DFT results

Calculations on MgMnPa2O8 (C2) with hybrid DFT (HSE06) yield a calculated smallest direct gap of 3.13 eV and a calculated energy gap including spin-orbit interaction of 3.02 eV. With DFT (r2SCAN), we obtain for Ta2YbB6 (P6/mmm, #191) a reflectance at 450 nm of 51 %, a reflectance at 550 nm of 50 %, a reflectance at 633 nm of 53 % and a reflectance at 650 nm of 54 %.